According to LDA, the (110) surface of Mn₅Nb₄Zr [P4/mmm] (slab thickness = 8.6 Å) has a density of states within about 0.2 eV of the Fermi energy of 0.978 states/eV per atom, a spin polarization near EF of -27.53 % and a maximum site-projected spin moment of 1.540 Bohr magnetons.
At the rev-vdW-DF2 level, the (001) surface of PtLaGe₂ [Cmcm] (slab thickness = 11.0 Å) shows a density of states within about 0.2 eV of the Fermi energy of 0.549 states/eV per atom.
At the GGA-PBEsol level, AuMn₂N [R3̄m] shows a density of states within about 0.2 eV of the Fermi energy of 0.531 states/eV per atom, an average vF of 3.067 10⁵ m/s, a spin polarization near EF of -49.20 %, a Hill shear modulus of 85.94 GPa, a Young's modulus (Voigt–Reuss–Hill average) of 227.6 GPa and a C11 of 343.5 GPa.
According to r2SCAN+D3(BJ), the (100) surface of MgAg2Cu [I4/mmm] (4.0 Å film) (remark: doubtful) has a density of states within about 0.2 eV of the Fermi energy of 0.417 states/eV per atom.
At the r²SCAN level, a film with its surfaces parallel to the (101) planes of Ag₂AuMg₃ (t_film ≈ 9 Å, surface ∥ parent {310}_cubic, outermost Ag → Li) shows a density of states within about 0.2 eV of the Fermi energy of 0.386 states/eV per atom.
According to GGA-PBEsol, the (110) surface of Fe4ZnGa [C2/m] (7.0 Å film) has a density of states within about 0.2 eV of the Fermi energy of 0.714 states/eV per atom, a spin polarization near EF of -24.19 % and a maximum site-projected spin moment of 2.323 Bohr magnetons.
According to HSE06, the (010) surface of Ca5Ag [C2/m] (7.7 Å film) has a density of states within about 0.2 eV of the Fermi energy of 0.776 states/eV per atom.
At the HISS level, a film with its surfaces parallel to the (010) planes of Zn₂AuPd₆ (~11 Å slab cut parallel to {001} of the tetragonal parent structure, with Pt occupying the outermost Pd sites) shows a density of states within about 0.2 eV of the Fermi energy of 0.362 states/eV per atom.
According to r²SCAN, LaYAgZn [P4mm] has a density of states within about 0.2 eV of the Fermi energy of 0.858 states/eV per atom and an average vF of 3.043 10⁵ m/s.
At the r²SCAN level, the (010) surface of Co₅Cr [Amm2] (slab thickness = 4.9 Å) (remark: doubtful) shows a density of states within about 0.2 eV of the Fermi energy of 0.878 states/eV per atom, a spin polarization near EF of -50.47 % and a maximum site-projected spin moment of 2.088 Bohr magnetons.
At the r²SCAN level, a film with its surfaces parallel to the (010) planes of Zn₆HfSc₅ (roughly 14 Å in thickness, corresponding to a {110} face of the cubic parent) shows a density of states within about 0.2 eV of the Fermi energy of 0.979 states/eV per atom.
According to vdW-DF3-opt2, the (100) surface of Ga₂AgSc₂ [P4/mbm] (slab thickness = 6.7 Å) has a density of states within about 0.2 eV of the Fermi energy of 1.165 states/eV per atom.
According to HSE06, the (112̄0) surface of CuAg₃ [P6̄m2] (slab thickness = 5.6 Å) has a density of states within about 0.2 eV of the Fermi energy of 0.315 states/eV per atom.
At the HSE12s level, the (110) surface of SnAg₄Au₄ [I4/mmm] (slab thickness = 6.3 Å) (remark: doubtful) shows a density of states within about 0.2 eV of the Fermi energy of 0.342 states/eV per atom.
According to GGA-PBEsol, the (11-20) surface of NiAgAl3 [R3m] (5.7 Å film) has a density of states within about 0.2 eV of the Fermi energy of 0.631 states/eV per atom.
According to r2SCAN+rVV10, Pd2Te3 [R-3m] has a density of states within about 0.2 eV of the Fermi energy of 0.364 states/eV per atom.
According to r²SCAN, the (100) surface of CuGe₂As₃ [Imm2] (slab thickness = 5.9 Å) has a density of states within about 0.2 eV of the Fermi energy of 0.415 states/eV per atom.
At the HSE06 level, a (100) film of Mg4CuZn (about 13 Å thick, with Ca for the outermost Mg) shows a density of states within about 0.2 eV of the Fermi energy of 0.457 states/eV per atom.
At the HSE06 level, the (110) surface of Rh₅HfY₄ [P4/mmm] (slab thickness = 7.0 Å) shows a density of states within about 0.2 eV of the Fermi energy of 0.523 states/eV per atom.
At the r2SCAN+rVV10 level, NiSc₅Mg₄ [P4/mmm] shows a density of states within about 0.2 eV of the Fermi energy of 0.839 states/eV per atom and a maximum site-projected spin moment of 0.000 Bohr magnetons.
At the TM level, the (010) surface of AlNbHf₂ [Cmcm] (slab thickness = 4.9 Å) shows a density of states within about 0.2 eV of the Fermi energy of 0.805 states/eV per atom.
According to AM05, a film with its surfaces parallel to the (110) planes of Fe₂MnGe (approximately 8 Å thick) has a density of states within about 0.2 eV of the Fermi energy of 0.924 states/eV per atom, a spin polarization near EF of -9.06 % and a maximum site-projected spin moment of 2.970 Bohr magnetons.
At the GGA-PBEsol level, the (110) surface of SnPd₇P₂ [Fmmm] (slab thickness = 7.9 Å) shows a density of states within about 0.2 eV of the Fermi energy of 0.412 states/eV per atom.
At the GGA-PBEsol level, the (112̄0) surface of Pd₂Co₃Fe [P3̄m1] (slab thickness = 7.8 Å) shows a density of states within about 0.2 eV of the Fermi energy of 1.132 states/eV per atom, a spin polarization near EF of -71.65 % and a maximum site-projected spin moment of 2.929 Bohr magnetons.